VMnCoS4 (Cm), up-up-down spin configuration
functional: LDA
net moment: 0.00 μB per atom

CoCuLuBaO5 (P4mm)
functional: PBEsol+SOC
net moment: 0.33 μB per atom

FeNaO3 (R-3)
functional: HSE12
net moment: 0.00 μB per atom

Ni4CoY2Si3 (P-4m2), +2% uniaxial deformation along [100], cell otherwise fixed
functional: TPSS
net moment: 0.22 μB per atom

Co5Ge3 (Cmmm)
functional: PBEsol
net moment: 0.09 μB per atom

Cu2Ag2O3 (I41/amd)
functional: PBEsol+U
remark: doubtful
net moment: 0.29 μB per atom

Mn2La3O7 (I4/mmm)
functional: r2SCAN
net moment: 0.74 μB per atom

Sn2Fe3Ge (P6/mmm), up-up-down spin configuration
functional: LDA
remark: doubtful
net moment: 0.21 μB per atom